DFT-r2SCAN predicts that a Zn atom (bonded to 5 O; 3.48 Å from the defect) at an O vacancy (charge 0; the missing O was bonded to 2 Ga and 1 Zn; nearest metals Ga at 2.3 Å, Zn at 2.7 Å, Ga at 3.1 Å, Ga at 3.2 Å and Zn at 3.5 Å) in non-crystalline InGaZnO$_{4}$ (remark: not checked against measurements; a learned potential made the glass; includes a lasting rearrangement of the glass; with the core hole its sign may differ) has a Zn 1s binding energy shift in the initial-state approximation, relative to the Zn mean in the pristine film of -0.11 eV and an initial-state ΔBE(Zn 1s) vs. the same atom without the defect of -0.12 eV.